DFT results

DFT (PBEsol) gives SnTiPb$_{2}$O$_{6}$ (No. 123) (remark: doubtful: it includes the strain energy of another functional's geometry) an enthalpy of formation of -1.9 eV atom⁻¹.
DFT (PBE) gives ZrSc$_{2}$As$_{2}$Se$_{2}$ (No. 47) (+1% (001) biaxial strain) a density of states within about 0.2 eV of the Fermi energy of 0.387 states/eV per atom.
DFT (PBE) predicts that Al$_{6}$Cu$_{6}$Sc (No. 71) has a volumetric mass density of 5.255 g/cm3, a mean nearest-neighbor separation of 2.576 Å, a lattice constant a of 5.054 Å, a b-axis lattice constant of 8.513 Å, a c-axis lattice parameter of 8.637 Å and an average distance from the Sc site to its 20 nearest neighbors of 3.150 Å.
DFT-LDA gives Pt$_{2}$VSe$_{6}$ (No. 12) a computed E$_{g}$ of 0.0 eV.